When interstitial H near the interface of monoclinic ZrO2(001) on amorphous SiO2 (1.5 Å into the amorphous SiO2 from interface 1, bonded to 1 O at charge +1, bonded to 1 Si at charge -1) is calculated with HISS (remark: one site in one model; a metastable level in HSE06; includes a wider rearrangement of the stack; the H stays a proton, with its electrons on the stack's own atoms; not converged with the cell's size; its depth differs with its charge; the same calculation in HSE06 missed its lab check), the thermodynamic transition level ε(+1/0) referenced to the valence band maximum of monoclinic ZrO2 is 6.01 eV.